Simulation summary

According to HSE06 hybrid DFT, an Au interstitial defect (Au(i)) in hexagonal GaN (charge +2, spin 1/2, about Cs symmetry, nucleus: Ga with 4 N at 1.88 to 2.22 Å, 1 Au at 2.33 Å and 3 Ga at 2.57 to 2.73 Å, part of the defect, 3.54 Å from the atom with the most spin) has a quadrupole coupling eQVzz/h of ⁶⁹Ga of -50.8 MHz, a field-gradient asymmetry η of 0.42, a net spin on the atom (in its Voronoi cell) of -0.002 electrons, a net p spin on the atom (in its PAW sphere) of -0.002 electrons and a net d spin on the atom (in its PAW sphere) of 0.002 electrons.